Calculated properties

compound & space group & theory & result \\
\hline
rhombohedral KInAl2Cl8 & R-3 & r²SCAN+rVV10 & splitting of the top two valence bands 0.77 eV \\
LaPd2Au4 & I4/mmm & r²SCAN & N(EF) 0.36 per eV per atom \\
tetragonal Ba2CuPuO6 & I4/m & HSE06 & calculated band gap 2.83 eV \\
monoclinic C4H4CdN4O6 & P2_1/c & r²SCAN+rVV10 & hole effective mass mh* at 24° to the [101] axis 41 m_0 \\
Cs3Rb2AuBi2 & R-3m & r²SCAN+rVV10 & splitting of the top two valence bands 0.00 eV \\
orthorhombic MgNi5As2 & Immm & r²SCAN & C44 46.8 GPa; C55 64.5 GPa; C66 38.8 GPa \\
triclinic CaNpO2(SeO3)2 & P-1 & r²SCAN+U & size of the spin moment per neptunium atom with spin-orbit interaction included 0.73 Bohr magnetons \\
orthorhombic MnPd2O6 & Pnnm & r²SCAN & net magnetization 0.00 μB per atom \\